Simulation summary

At the one-shot HSE06 on r2SCAN+rVV10 orbitals and geometries level, a freestanding Al₂O₃ thin film with (010) surfaces and 10 cation layers derived from the bulk θ structure (C2/m) (3 adsorbed H₂O per face per 64 Å² surface unit cell, indices based on a 11.8 × 2.9 × 5.6 Å unit cell) (remark: the same calculation in r2SCAN+rVV10 missed its lab check) shows a surface energy (mean of both faces, relative to the crystal and free H2O at 0 K) of 0.50 J/m² and a [E(slab + n H₂O) − E(bare slab) − n E(H₂O)]/n of -1.627 eV. According to harmonic transition-state theory on r2SCAN+rVV10//rev-vdW-DF2, the decomposition of surface-bound CH₃OH to surface-bound CH₃O and H on Mo(110) with 1.7 coadsorbed C₆H₆ per nm² (cell cross-section 1.75 nm^2) (remark: the same calculation in rev-vdW-DF2 missed its lab check on clean surfaces' barriers) has a log10 k_fwd (s⁻¹) at 200 °C of 11.1, a log10 k_fwd (s⁻¹) at 300 °C of 11.4, a log10 k_fwd (s⁻¹) at 400 °C of 11.6 and a log₁₀(k_−1/s⁻¹), reverse step, per site with θ = 1 for each reacting adsorbate, T = 300 °C of -3.5. At the r2SCAN meta-GGA level, an In atom (bonded to 5 O; to 6 O without the defect; 2.54 Å from the defect) at an O vacancy (charge 0; the missing O was bonded to 4 In; nearest metals In at 2.0 Å, In at 2.2 Å, In at 2.5 Å, In at 2.5 Å and In at 3.4 Å) in glassy In₂O₃ (remark: such values missed their lab check, which had only other elements; a learned potential made the glass; it may ionize in a larger cell) shows a C_Q(¹¹⁵In) of -305 MHz and an electric-field-gradient (EFG) asymmetry η of 0.41. At the r2SCAN on HSE06 geometries level, boron-site magnesium adjacent to a boron-on-nitrogen antisite defect (MgB–BN) in hexagonal BN (at the measured lattice, charge +2, spin 1/2, about Cs symmetry, nucleus: N with 3 B at 1.45 to 1.49 Å, 3.11 Å from the atom with the most spin, mean of 2 alike) shows an e²Qq/h (¹⁴N) of 0.97 MHz and a N↑ − N↓ in the atom's Voronoi cell of 0.024 electrons. At the HSE06 hybrid DFT level, hafnium-site silicon adjacent to oxygen-site carbon (SiHf–CO) in HfO₂ (Pca2₁, orthorhombic) (charge -1, spin 1/2, on the O site with 4 Hf at a mean 2.18 Å, about C1 symmetry, nucleus: O with 4 Hf at 2.11 to 2.29 Å, 2.75 Å from the atom with the most spin) (remark: this charge is never the stable one; the electron may be partly the host's own; the sign means little, as η is near 1) shows a ¹⁷O nuclear quadrupole coupling e²Qq/h of -1.01 MHz and an EFG asymmetry (Vxx − Vyy)/Vzz of 0.92. At the r2SCAN meta-GGA level, silicon-site boron adjacent to silicon-site boron (BSi–BSi) in 4H-SiC (4H polytype, charge -1, C1 symmetry, local vibrational mode: the 2nd highest of 5, mostly of atoms other than the defect's B and B, in a phonon gap) shows a fraction of the mode's kinetic energy on a C atom 1.66 Å from the defect's B atom of 0.35, a fraction of the mode's kinetic energy on a C atom 1.75 Å from the defect's B atom of 0.13, a fraction of the mode's kinetic energy on a C atom 1.77 Å from the defect's B atom of 0.08, a fraction of the mode's kinetic energy on the defect B atom that is closer to its nearest C of 0.03, a fraction of the mode's kinetic energy on a C atom 1.81 Å from the defect's B atom of 0.03 and a mode kinetic energy fraction on the defect B with the longer nearest-neighbor B–C distance of 0.03. According to r2SCAN meta-GGA, the 13 O atoms (those within 4 Å of the defect) at an O vacancy (charge 0; the missing O was bonded to 1 In and 2 Ga; nearest metals In at 1.7 Å, Ga at 1.8 Å, Ga at 2.8 Å, Ga at 3.1 Å and In at 3.3 Å) in amorphous ternary oxide containing indium and gallium in a mole ratio of 1 to 2 (remark: not checked against measurements; a learned potential made the glass; includes a lasting rearrangement of the glass) has an initial-state contribution to the mean oxygen 1s binding-energy shift from the same atoms in the absence of the defect of -0.11 eV. According to HSE06 hybrid DFT, hafnium-site silicon adjacent to oxygen-site carbon (SiHf–CO) in HfZrO₄ (Pc, monoclinic) (polar orthorhombic phase, alternating Hf/Zr (001) layers, charge state +1, S = 1/2, O site coordinated by 2 Hf and 1 Zr (average distance 2.11 Å), approximately C1 symmetry) has a combined contribution of all carbon atoms to the net spin magnetisation of 0.75 electrons, a combined contribution of all hafnium atoms to the net spin magnetisation of 0.01 electrons, a combined contribution of all oxygen atoms to the net spin magnetisation of 0.20 electrons, a combined contribution of all silicon atoms to the net spin magnetisation of 0.03 electrons and a combined contribution of all zirconium atoms to the net spin magnetisation of 0.01 electrons. At the HSE06-D3(BJ)//r2SCAN+rVV10 level, the etch step (*N)2SiF2 + Cl(g) → (*N)SiClF2 + *N• (Cl• breaking the Si-N back bond, from the Si side; once the site has reacted with 1 HF; the site also has a dative bond to *NH2) on β-Si3N4(0001) with 6.0 F and 6.0 NH per nm² (1.50 nm² cell) (remark: not checked against measurements; other bonds change too; without the halogen atom's spin-orbit coupling) shows an E(product) − E(separated reactants) of -0.53 eV and a best-site reaction energy, ΔEr, with the separated reactants as the zero of energy of -0.56 eV. At the PBEsol on r2SCAN geometries level, iridium-site antimony (SbIr) in IrAl (Pm3̄m, cubic) (remark: not checked against measurements; may not be converged with the cell's size) shows a solution energy of Sb relative to bulk Sb and bulk Ir of 5.04 eV. At the HSE06 at r2SCAN's lattice level, As on Si's site next to S on Si's site in diamond cubic Si (Fd-3m) (charge +1, C3v symmetry) shows a mean S–Si distance over 3 neighbors of the defect S atom in a 64-site cell with one k-point of 2.277 Å. At the r2SCAN meta-GGA level, a Ga atom (bonded to 5 O; to 6 O without the defect; 2.39 Å from the defect) at interstitial H (charge -1; as a hydroxyl; nearest metals Zn at 2.3 Å, Ga at 2.3 Å, Ga at 2.4 Å, Ga at 2.7 Å and Ga at 3.0 Å) in amorphous ternary oxide containing gallium and zinc in a mole ratio of 5 to 1 (remark: not checked against measurements; a learned potential made the glass; metals trap two of the electrons; includes a lasting rearrangement of the glass; without the cell's charged background, about 0.2 eV higher per unit of positive charge; with the core hole its sign may differ) shows an initial-state Ga 1s core-level binding energy shift relative to the Ga average in the defect-free film of 0.44 eV and a defect-induced initial-state shift in the Ga 1s binding energy of the same atom of 0.39 eV.